DFT results

ZrPdAg in P63/mmc, neutral Zr-on-Pd antisite, 36-atom cell by DFT (PBEsol) => density of electronic states g(E) within roughly 0.4 eV on either side of the Fermi level 0.722 states/eV per atom
Pd5S2 in No. 2, neutral V_Pd defect (3-fold site), periodic cell with 28 atoms by HSE06 hybrid DFT => density of electronic states g(E) within roughly 0.4 eV on either side of the Fermi level 0.386 states/eV per atom
Ba2AuN (11-20) in No. 160, film thickness 6.0 Å by PBEsol+D3(BJ) => CBM depth below vacuum 1.37 eV
Heusler Co2MnGa, Sn_Ga defect, 1 in every 8 substituted by DFT (PBEsol) => density of electronic states g(E) within roughly 0.4 eV on either side of the Fermi level 0.669 states/eV per atom, spin polarization near E_F 57.27 %, total magnetic moment per cell 33.56 μB, max. atomic spin moment m_s 2.736 μB
MgCd6HgTe8 in Pm, Bi substituting for Te (site 7 of 8), 1 in 16 by HSE06 hybrid DFT (remark: doubtful: a missing or small moment may come from starting with too little spin, or none) => calculated widest band gap in the vicinity of the Fermi level 0.777 eV, total magnetic moment per cell 0.000 μB, max. atomic spin moment m_s 0.000 μB
Ge23Se in No. 1, dopants close together by HSE06 hybrid DFT (remark: doubtful: it includes the strain energy of another functional's geometry) => pair binding energy (negative = bound) -1.183 eV
AgCu3Al2 in P3m1, (11-20) surface, 8.2 Å film by optPBE-vdW (remark: doubtful: it includes the strain energy of another functional's geometry) => E_surf 1.09 J/m2
VZn5Pt3 in No. 44 by vdW-DF2 (remark: doubtful: it includes the strain energy of another functional's geometry) => heat of formation -0.29 eV/atom
FeRhPdZn in No. 216 by HSE06 hybrid DFT => density of electronic states g(E) within roughly 0.2 eV on either side of the Fermi level 0.439 states/eV per atom, spin polarization near E_F -58.78 %, max. atomic spin moment m_s 3.700 μB
Sc2Zn3Al (10-10) in No. 194, film thickness 13.6 Å by MS-B86bl => vacuum work function 3.35 eV
MnPt4Co3Ni in No. 44 by DFT (PBEsol) => heat of formation -0.09 eV/atom
Zr2Sn in No. 129 by r2SCAN+D3(BJ)-ATM+SOC => density of electronic states g(E) within roughly 0.4 eV on either side of the Fermi level 0.771 states/eV per atom
Mg3Pb4S3Se4 in No. 160 by HSE06 hybrid DFT => calculated widest band gap in the vicinity of the Fermi level 0.788 eV, calculated E_LUMO − E_HOMO 0.788 eV
Hg3SSe2 in No. 9, Zn_Hg defect (site 3 of 3), 1 in every 18 substituted by SG4 (remark: doubtful: it includes the strain energy of another functional's geometry) => substitution energy E_sub -0.86 eV
K3ScTa2O9 in P-3m1 by r2SCAN meta-GGA => cell parameter a 5.731 Å, c-axis lattice parameter 7.036 Å
Sc5Co2Au in No. 69, Li_Au defect, 1 in every 4 substituted by r2SCAN meta-GGA => density of electronic states g(E) within roughly 0.4 eV on either side of the Fermi level 0.958 states/eV per atom
Y2ScCu3 in No. 123 by DFT (PBEsol) => density of electronic states g(E) within roughly 0.2 eV on either side of the Fermi level 0.621 states/eV per atom
Np in P4/nmm, (100) surface, 4.6 Å film by r2SCAN meta-GGA => vacuum work function 3.47 eV
FrPbCO3F in No. 187 by mBEEF => calculated widest band gap in the vicinity of the Fermi level 3.979 eV, calculated E_LUMO − E_HOMO 3.979 eV
RhPt5 (110) in No. 123, film thickness 7.8 Å by DFT (PBEsol) => E_surf 2.33 J/m2
Ca3Ag7Zn2 in No. 12, neutral V_Zn defect, 36-atom supercell, elemental reference states by r2SCAN meta-GGA (remark: doubtful) => formation energy E_f 0.65 eV
CaYIr (110) in No. 216, film thickness 16.6 Å by N12-SX => ionization potential (IP) 2.77 eV
K2ZnO2 in Ibam, neutral Li interstitial, 30-atom cell, from the pure elements by AM05 => formation energy E_f 1.41 eV
ZrTeSe4 in No. 10, 2D form, thickness 1 layer by DFT-LDA => ionization potential (IP) 5.92 eV